LDA predicts that AgAl (space group I41/amd) (remark: without LO-TO splitting) has a top optical phonon of 274 cm⁻¹. r2SCAN predicts that SrGaSiH (space group P3m1) ((0001) in-plane biaxial strain of +1.2%) has a calculated band gap of 0.49 eV.